DFT results

| Formula | Symmetry | Case | Method | Remark | Result |
|---|---|---|---|---|---|
| gas-phase insertion MoCp2Cl2 + SiH2 → Mo(SiH2Cl)Cp2Cl | - | - | transition-state theory with Eckart tunneling on ωB97M-V//ωB97X-D3(BJ) | this method missed its lab check on rates; spin-contaminated; overstated, as the saddle lies below the reactants; may be far slower at low pressure | log10 of the fraction of collisions leading to reaction at 100 °C (high-pressure limit) -2.5; log10 of the fraction of collisions leading to reaction at 200 °C (high-pressure limit) -3.1; log10 of the fraction of collisions leading to reaction at 300 °C (high-pressure limit) -3.5; log10 of the fraction of collisions leading to reaction at 400 °C (high-pressure limit) -3.8 |
| tantalum metal (Ta) | Im-3m | Fe_Ta | r2SCAN | not checked against measurements | solution energy of Fe relative to bulk Fe 0.41 eV |
| a-InGaZnO (In:Ga:Zn = 1:4:1) | - | O atom (neighbours Ga at 1.81 Å (which has 4 O), Zn at 1.94 Å (4 O), In at 2.01 Å (5 O)), pristine structure from quench run 3 | r²SCAN ΔSCF | not checked against measurements; a learned potential made the glass | O 1s chemical shift in binding energy, referenced to the average of all O sites in the defect-free film -0.49 eV |
| α-gallium(III) nitride | - | Li_Ga-Sc_Ga, charge 0, spin 1, about Cs symmetry, nucleus: Sc with 4 N at 2.02 to 2.11 Å, part of the defect, 4.61 Å from the atom with the most spin | DD-PBE0 on HSE06 geometries | not checked against measurements; the sign means little, as η is near 1 | C_Q(⁴⁵Sc) -10.9 MHz |